Computed values

Formula; Symmetry; Case; Method; Result
TiMo₈; I4/mmm; Hᵢ×, supercell of 27 atoms; rev-vdW-DF2; density of states within about 0.4 eV of the Fermi level 0.578 states/eV per atom
SrMgAgAl₂; Imm2; -; r2SCAN+D3(BJ)-ATM; volume 23.0 Å³/atom
(001)-oriented RhCo₄ surface; I4/mmm; 8.7 Å thick; PBEsol+SOC; net magnetic moment 1.51 μB/atom
Rb₂NaScBr₆; I4/m; V_Br× (4-fold site), 30-atom cell, μi = μi(pure element); DFT-PBEsol; formation energy 3.63 eV